Simulation summary

Crystal, Symmetry, System, Method, Summed spin population Σρ(Ge) [electrons], Summed spin population Σρ(Si) [electrons], Summed spin population Σρ(Ta) [electrons]
zinc-blende SiGe, F-43m, "Ta on Si's site, an ordered alloy, charge 0, spin 1/2, about D2d symmetry", hybrid DFT (HSE06), 0.10, 0.10, 0.80